First-principles data

At the r2SCAN level, B3PAsSb in P3m1 (-1.6% uniaxial strain along [0001]) shows a cell volume per atom of 14.3 Å^3/atom. According to r2SCAN, orthorhombic HfZrN2 in Pmma, #51 has a cell volume per atom of 11.8 Å^3/atom.